Q: What does HSE give for SrMgPd2Zn2 (P-3m1) (remark: without LO-TO splitting)?
A: The highest-frequency Γ mode without LO–TO splitting is 238 cm⁻¹.

Q: What does LAK give for In2Ga2BAs5 (I-4m2)?
A: The hole effective mass (harmonic mean over directions) is 0.126 m_e.

Task: estimate the GGA-PBEsol result for Hg2Zn2S3Te (P3m1).
Answer: lowest zone-center optical phonon frequency (negative if imaginary) 14.45 cm⁻¹

Q: What does GGA-PBEsol give for SrBeSbH (P3m1) (uniaxial strain ε = +3% along [0001])?
A: The volume is 18.9 A^3/atom.

Task: estimate the r²SCAN result for SiN2 (Pa-3) (-2% uniaxial strain along [111]).
Answer: total (electronic + ionic) dielectric constant 10.4

Q: What does PET-MAD-S 1.6 (machine-learned potential) give for CsIF6 (R-3) (under biaxial strain of +2% in the (10-10) plane)?
A: The volume is 19.4 A^3/atom.

Q: What does mTASK give for SnSi5C6 (P3m1)?
A: The electron effective mass m* is 0.46 m_e.

Task: estimate the PET-MAD-S 1.6 (machine-learned potential) result for Mg4Zn4S5Se3 (P3m1).
Answer: elastic tensor component C44 18.79 GPa, isotropic Poisson ratio (VRH) 0.324, longitudinal acoustic velocity (polycrystalline average) 5.110 km s⁻¹, transverse wave speed cT in a polycrystalline solid 2.610 km s⁻¹ and θD from the mean sound velocity 309.1 K

Task: estimate the LDA result for Cd3Hg2Te5 (Imm2) (remark: doubtful: the gap is so narrow that the bands may be crossed or inverted).
Answer: calculated Eg (direct) 0.070 eV

Q: What does GGA-PBEsol give for V3PtN (Pmmm)?
A: The lowest zone-center optical phonon frequency (negative if imaginary) is 96.82 cm⁻¹.

Q: What does PBEsol+U give for ZnYGaSe2STe (P1) (in the ZnInGaSe2STe lattice)?
A: The calculated VBM–CBM gap is 1.61 eV.

Q: What does PET-MAD-S 1.6 (machine-learned potential) give for WGe (P4/nmm)?
A: The lowest zone-center optical phonon frequency (negative if imaginary) is 128.5 cm⁻¹.

Q: What does PET-MAD-S 1.6 (machine-learned potential) give for ordered Sc0.625Al0.375N (R-3m)?
A: The ΔEf is -1.89 eV per atom.

Q: What does r²SCAN give for ordered Sr0.5Ca1.5Ga (P4mm)?
A: The phonon contribution to the basal-plane electrical resistivity at 300 K is 31.41 μΩ-cm, the 300 K lattice-scattering resistivity along c is 36.28 μΩ-cm, the electron-phonon mass enhancement parameter λ is 0.423 and the electron mean free path λ (300 K) is 7.627 nm.

Task: estimate the vdW-DF2 result for Sn3MgSSe3 (R3m) (remark: doubtful: the cell's symmetry or starting geometry may have kept it from a lower structure).
Answer: volume 29.6 A^3/atom

Task: estimate the HSE result for Ag2ZnSiS4 (Pc) (uniaxial strain ε = -1% along [001]).
Answer: lowest zone-center optical phonon frequency (negative if imaginary) 37.52 cm⁻¹